compound & space group & system & method & remark & formation enthalpy [eV atom⁻¹] \\
\hline
monoclinic Nb$_{2}$VRe intermetallic & #10 & - & BLYP & doubtful: it includes the strain energy of another functional's geometry & -0.1 \\
SiGe9 & Imm2 & - & PBE & - & 0.0 \\
tetragonal tantalum hafnium nitride TaHfN & #129 & - & PBE & - & -0.7 \\
hexagonal tantalum niobium nitride TaNbN$_{2}$ & #187 & - & PET-OMAD-S (machine-learned potential) & - & -1.3 \\
trigonal Al2 B1 P3 & #156 & - & LDA & - & -0.3 \\
monoclinic C1 N1 V1 W1 & #10 & - & PET-OMat-S (machine-learned potential) & - & -0.4 \\
CdSnZn2O4 & C2/m & - & SevenNet-l3i5 (machine-learned potential) & - & -1.1 \\
hexagonal potassium bismuth oxide KBiO$_{2}$ & #194 & - & PBE & - & -1.1 \\
orthorhombic H1 Pb1 Sb1 Sn1 & #38 & - & PET-MAD-S 1.6 (machine-learned potential) & doubtful: it includes the strain energy of another functional's geometry & 0.4 \\
titanium zirconium selenide TiZrSe$_{4}$ & - & 2D form & PBEsol & - & -1.2 \\
hexagonal As2 Bi1 Cl2 Nb1 & #187 & - & PBE+D3(BJ) & - & -0.2 \\
monoclinic copper zinc vanadium oxide Cu$_{3}$ZnV$_{8}$O$_{16}$ & #5 & - & PBE+U & - & -2.1 \\
trigonal tantalum molybdenum nitride TaMo$_{7}$N$_{8}$ & #156 & - & PBEsol & doubtful: it includes the strain energy of another functional's geometry & -0.7 \\
monoclinic gallium scandium oxide Ga$_{3}$ScO$_{6}$ & #8 & - & MACE-MPA-0 (machine-learned potential) & - & -2.4 \\
orthorhombic thallium chromium oxide Tl$_{5}$CrO$_{4}$ & #59 & - & PBE+U & - & -1.1 \\
orthorhombic Ge1 O4 Zr1 & #65 & - & r2SCAN & - & -2.7 \\